First-principles data

We ran rev-vdW-DF2 on loss of H from the side group of cyclo[C(CH(CH₃)₂)CHCC(CH₃)(O)CHCH]* to the surface, giving cyclo[C(CH(CH₂)(CH₃))CHCC(CH₃)(O)CHCH]* + H*, on Ru(101̄5) (remark: not checked against measurements) and found that its ΔEr (each adsorbed species calculated separately) is -0.38 eV. When the reaction Al(N(CH3)3)* → Al* + N(CH3)3* on Mo(110) is calculated with RPBE//rev-vdW-DF2 (remark: this method puts whole depositions too far uphill), the ΔEr (each adsorbed species calculated separately) is 0.74 eV. When the reaction O-H* + Hf(OiPr)4 → O-Hf(OiPr)3* + iPrOH (Hf(OiPr)4 = tetraisopropoxohafnium) at a full inhibitor layer of (dimethylamino)trimethylsilane (bound by SiMe3(NMe2) + H* → SiC3H9* + C2H7N; 2.8 per nm²), less one molecule per cell, on amorphous SiO₂ surface with an OH density of 4.1 nm⁻² (1.45 nm² periodic slab model) is calculated with optB88-vdW//r²SCAN+rVV10 (remark: not checked against measurements; one patch of a glass that a learned potential made; the slab has a lower form), the energy change of reaction from isolated reactants to adsorbed products is -1.78 eV and the energy of the separated products relative to the separated reactants is -0.68 eV.